| compound | system | method | e²Qq/h of ¹¹⁵In [MHz] | Voronoi atomic spin population ρ [electrons] |
|---|---|---|---|---|
| bixbyite In₂O₃ | Mg substitutional on In adjacent to a Zr substitutional on In, charge +1, spin 1/2, on the In site with 6 O at a mean 2.18 Å and the In site with 6 O at a mean 2.19 Å, about C1 symmetry, nucleus: In with 5 O at 2.09 to 2.19 Å, 2.58 Å from the atom with the most spin | r2SCAN on HSE06 geometries | 134 | -0.005 |